| formula | case | theory | remark | result |
|---|---|---|---|---|
| a-SiOₓ (x = 1.75, Si₄₀O₇₀ model) | reaction Si-O + H2O → Si-OH + H-O of one molecule with one Si-O bond, at one 1.64 Å bond picked for a low transition state and for a low product, with the attacked Si bonded to 3 O and 1 Si, and the leaving O to 2 Si at an angle of 139° to the bond, in the product | r²SCAN+rVV10 | the glass is a bond-switching model | Bader charge on Si at the site of attack 2.58 e; Bader effective charge of the departing O atom -1.48 e; Bader charge on the O atom of the molecule -1.49 e; Bader charge on the transferred H atom 0.67 e |
| amorphous Si2N2O | reaction Si-O + HF → Si-F + H-O of one molecule with one Si-O bond, at one 1.64 Å bond picked as typical, with the attacked Si bonded to 1 O and 3 N, and the leaving O to 2 Si at an angle of 114° to the bond, in the product | r²SCAN+rVV10 | a learned potential made the glass; the attacked bond doesn't fully break | Bader charge on Si at the site of attack 3.17 e; Bader effective charge of the departing O atom -1.58 e; Bader charge on the F atom of the molecule -0.86 e; Bader charge on the transferred H atom 0.68 e |
| amorphous hydrogenated silicon nitride (SiN:H) with 20 atomic percent hydrogen (simulation cell Si₄₄N₆₂H₂₆) | reaction Si-N + HF → Si-F + H-N of one molecule with one Si-N bond, at one 1.86 Å bond picked for a low product, with the attacked Si bonded to 4 N, and the leaving N to 3 Si at angles of 120° and 128° to the bond, in the product | r²SCAN+rVV10 | the glass is a bond-switching model | Bader charge on Si at the site of attack 3.15 e; Bader effective charge of the departing N atom -1.98 e; Bader charge on the F atom of the molecule -0.88 e; Bader charge on the transferred H atom 0.42 e |
| Si₂₈B₆P₄O₇₅ glass (a borophosphosilicate with Si, B and P in the atomic proportions 14:3:2) | reaction Si-O + NH3 → Si-NH2 + H-O of one molecule with one Si-O bond, at one 1.63 Å bond picked for a low transition state, with the attacked Si bonded to 4 O, and the leaving O to 1 P and 1 Si at an angle of 151° to the bond, with the molecule beside it, before it reacts | r²SCAN+rVV10 | the glass is a bond-switching model | Bader charge on Si at the site of attack 3.26 e; Bader effective charge of the departing O atom -1.58 e; Bader charge on the N atom of the molecule -1.40 e; Bader charge on the transferred H atom 0.51 e |
| hydrogenated amorphous silicon, with 10% H (modelled as H12Si108) | reaction Si-H + H2 → Si-H + H2 of one molecule with one Si-H bond, at one 1.49 Å bond picked for a low transition state, with the attacked Si bonded to 2 H and 2 Si, and the leaving H to 1 Si, with the molecule beside it, before it reacts | r²SCAN+rVV10 | a learned potential made the glass | Bader charge on Si at the site of attack 1.41 e; Bader effective charge of the departing H atom -0.65 e; QTAIM charge of the molecule's attacking H atom -0.02 e; Bader charge on the transferred H atom 0.00 e |
| amorphous Si₃₆N₂₂C₂₈H₅₄ (SiCN:H, [H] = 39 at.%) | reaction Si-CH3 + H2 → Si-H + CH4 of one molecule with one Si-CH3 bond, at one 1.85 Å bond picked for a low product, with the attacked Si bonded to 2 N and 2 C, and the leaving C to 3 H and 1 Si at angles of 108°, 110° and 114° to the bond, at the transition state | r²SCAN+rVV10 | the glass is a bond-switching model; other bonds change too | Bader charge on Si at the site of attack 2.99 e; Bader effective charge of the departing C atom -0.45 e; QTAIM charge of the molecule's attacking H atom -0.50 e; Bader charge on the transferred H atom 0.11 e |
| OSG (SiCOH) with one methyl group per Si atom (modeled as Si₂₂C₂₂O₃₃H₆₆) | reaction Si-CH3 + HF → Si-F + CH4 of one molecule with one Si-CH3 bond, molecule in place ahead of cleavage of one typical 1.84 Å bond, between the attacked Si center with 3 O and 1 C ligands and a leaving C connected to 3 H and 1 Si at 110, 111 and 112 degrees to that bond | r²SCAN+rVV10 | the glass is a bond-switching model | Bader charge on Si at the site of attack 3.16 e; Bader effective charge of the departing C atom -0.74 e; Bader charge on the F atom of the molecule -0.80 e; Bader charge on the transferred H atom 0.75 e |
| porous organosilicate glass (SiCOH) with two methyl groups to three Si (modelled as Si27C18O45H54) | reaction Si-O + HF → Si-F + H-O of one molecule with one Si-O bond, at one 1.64 Å bond picked for a low transition state, with the attacked Si bonded to 3 O and 1 C, and the leaving O to 2 Si at an angle of 128° to the bond, with the molecule beside it, before it reacts | r²SCAN+rVV10 | the glass is a bond-switching model | Bader charge on Si at the site of attack 3.14 e; Bader effective charge of the departing O atom -1.63 e; Bader charge on the F atom of the molecule -0.81 e; Bader charge on the transferred H atom 0.77 e |
| a-Si₄O₅N₂ | reaction Si-O + NH3 → Si-NH2 + H-O of one molecule with one Si-O bond, at one 1.62 Å bond picked as typical, with the attacked Si bonded to 3 O and 1 N, and the leaving O to 2 Si at an angle of 124° to the bond, before the molecule comes | r²SCAN+rVV10 | a learned potential made the glass | Bader charge on Si at the site of attack 3.23 e; Bader effective charge of the departing O atom -1.63 e |
| hydrogenated amorphous silicon carbonitride (SiCN:H) with 21% H (modelled as Si46N32C26H28) | reaction Si-C + NH3 → Si-NH2 + H-C of one molecule with one Si-C bond, at one 1.88 Å bond picked as typical, with the attacked Si bonded to 2 N and 2 C, and the leaving C to 1 H and 3 Si at angles of 109°, 114° and 116° to the bond, in the product | r²SCAN+rVV10 | the glass is a bond-switching model | Bader charge on Si at the site of attack 3.02 e; Bader effective charge of the departing C atom -1.41 e; Bader charge on the N atom of the molecule -1.60 e; Bader charge on the transferred H atom 0.03 e |
| hydrogen-free a-SiOC containing 9 at.% carbon (Si₄₂C₁₀O₆₄ cell) | reaction Si-O + NH3 → Si-NH2 + H-O of one molecule with one Si-O bond, initial state with the molecule next to one representative site: d(Si–O) = 1.61 Å, ∠Si–O–Si = 122°, attacked Si neighbors 4 O, leaving O neighbors 2 Si | r²SCAN+rVV10 | the glass is a bond-switching model | Bader charge on Si at the site of attack 3.25 e; Bader effective charge of the departing O atom -1.63 e; Bader charge on the N atom of the molecule -1.41 e; Bader charge on the transferred H atom 0.48 e |
| amorphous SiO2 of ordinary density, built by bond switching | reaction Si-O + HF → Si-F + H-O of one molecule with one Si-O bond, at one 1.62 Å bond picked for a low transition state, with the attacked Si bonded to 4 O, and the leaving O to 2 Si at an angle of 122° to the bond, before the molecule comes | r²SCAN+rVV10 | the glass is a bond-switching model | Bader charge on Si at the site of attack 3.26 e; Bader effective charge of the departing O atom -1.61 e |
| amorphous organosilicate dielectric (SiCOH) averaging 0.33 methyl groups per silicon atom (simulated as Si₃₀C₁₀O₅₅H₃₀) | reaction Si-O + HCl → Si-Cl + H-O of one molecule with one Si-O bond, at the saddle point for breaking a typical 1.62 Å bond between the Si under attack (4 O neighbors) and the leaving O (2 Si neighbors, bond angle 137°) | r²SCAN+rVV10 | the glass is a bond-switching model; the highest of 2 saddles; a higher saddle may lie on the way | Bader charge on Si at the site of attack 3.19 e; Bader effective charge of the departing O atom -1.47 e; Bader charge on the Cl atom of the molecule -0.76 e; Bader charge on the transferred H atom 0.64 e |
| a-Y₂Si₂O₇ | reaction Si-O + H2O → Si-OH + H-O of one molecule with one Si-O bond, at one 1.66 Å bond picked as typical, with the attacked Si bonded to 4 O, and the leaving O to 1 Si and 2 Y at angles of 99° and 126° to the bond, in the product | r²SCAN+rVV10 | a learned potential made the glass; other bonds change too | Bader charge on Si at the site of attack 3.21 e; Bader effective charge of the departing O atom -1.37 e; Bader charge on the O atom of the molecule -1.52 e; Bader charge on the transferred H atom 0.62 e |
| a-SiBCN containing 8 at.% H (Si₂₈B₂₄N₅₄C₈H₁₀ cell) | reaction Si-C + HF → Si-F + H-C of one molecule with one Si-C bond, one bond picked for low TS energy, initial length 1.98 Å, attacked Si coordination: 3 N + 1 C, leaving C coordination: 1 B + 3 Si (97°, 102°, 136° to the bond), values for the product | r²SCAN+rVV10 | the glass is a bond-switching model; other bonds change too; the molecule splits at another bond first | Bader charge on Si at the site of attack 3.09 e; Bader effective charge of the departing C atom -2.06 e; Bader charge on the F atom of the molecule -0.92 e; Bader charge on the transferred H atom -0.04 e |
| a-SiO₂ (1 OH per 6 Si, Si₃₆O₇₅H₆ supercell) | reaction Si-O + NH3 → Si-NH2 + H-O of one molecule with one Si-O bond, molecule alongside, prior to cleavage of one 1.63 Å bond chosen for its low-lying saddle point, between the attacked Si (bonded to 4 O) and the leaving O (bonded to 2 Si, angle at O 138°) | r²SCAN+rVV10 | the glass is a bond-switching model | Bader charge on Si at the site of attack 3.26 e; Bader effective charge of the departing O atom -1.64 e; Bader charge on the N atom of the molecule -1.35 e; Bader charge on the transferred H atom 0.48 e |